formula & space group & case & theory & remark & anisotropic part (A∥ − A_iso)/2 of the ⁶³Cu hyperfine interaction [MHz] \\
\hline
monoclinic hafnia & P21/c, #14 & complex formed by La on the Hf site and a Cu interstitial, charge +1, spin 1/2, about C1 symmetry, nucleus: Cu with 4 O at 1.91 to 1.92 Å and 2 Hf at 2.56 Å, part of the defect and with the most spin & PBEsol on HSE06 geometries & transition-metal guests' couplings missed their lab check; the orbital term is left out, and may be large & -201 \\